[DFT-r2SCAN] TaNbC2 in P1, Ti substituting for Nb (site 2 of 3), 1 in 6: substitution energy = -0.94 eV
[optB88-vdW] rhombohedral Ca3SiO5 in R3m, N substituting for O (site 1 of 9), 1 in 15 (remark: doubtful: it includes the strain energy of another functional's geometry): substitution energy = 5.62 eV